At the DFT-r2SCAN level, vanadium interstitial migration in bixbyite In₂O₃ (path: the lowest for long-range travel, charge +3) (remark: the supercell may bias an open shell's anisotropy; a doubtful electronic state; not checked against measurements) shows an energy barrier to migration with the cell volume changed hydrostatically by +1.5% of 1.588 eV.